Within GGA-PBEsol, a slab cut parallel to the (11-20) plane of BaSr<sub>2</sub>Cu (≈9-Å-thick layer with the outermost Ba substituted by Eu, indices in the ordered crystal's lattice basis) is found to have a work function of 2.68 eV.
A (10-10) slab of Hf<sub>3</sub>RhAu<sub>2</sub>Al<sub>3</sub> (space group P-62m, No. 189) (11.5 Å thick layer) was studied in r²SCAN, where its work function equals 3.70 eV.
The (0001) surface of Ca4Ga2Al (space group R-3m) (16.7 Å film) was studied in GGA-PBEsol, where its work function equals 2.44 eV.
The (010) surface of FePdSb4 (space group P21/c) (9.5 Å film) was studied in HISS (remark: doubtful: the cells may differ in a second way, such as a distortion that only some of them made, so their differences needn't come from the stated change), where its work function equals 4.68 eV.